Simulation summary

Calculations on an intermediate of the gas-phase ligand exchange Pt(acac)2 + BCl3 → Pt(acac)Cl + BCl2OC(CH3)(CHC(CH3)(O)) (singlet, with both the old and the new bonds; acac: acetylacetonate) with ωB97X-D3(BJ) yield a Pt–O distance (bond broken in the reaction) of 2.02 Å, a Mayer bond order of the Pt–O bond broken in the reaction of 0.52, a B–Cl distance (bond broken in the reaction) of 1.99 Å, a Mayer bond order of the B–Cl bond broken in the reaction of 0.79, a Pt–Cl distance (bond formed in the reaction) of 2.30 Å and a Mayer bond order for the platinum–chlorine bond established in the course of the reaction of 0.61. With ωB97X-D3(BJ), we obtain for the reaction of PtCl₂(CO)₂ with CH₃CH₂OH to form Pt(CH₃CH₂O)Cl(CO)₂ and HCl in the gas phase a Pt-O bond length in the first product (bond formed by the reaction) of 1.96 Å, a first-product Mayer bond order for the newly created Pt–O bond of 0.74, a Hirshfeld charge of Pt in the first product of 0.37 e, a distance between the newly bonded H and Cl atoms in the second product of 1.28 Å and a H–Cl Mayer bond order in the second product (new bond) of 0.99.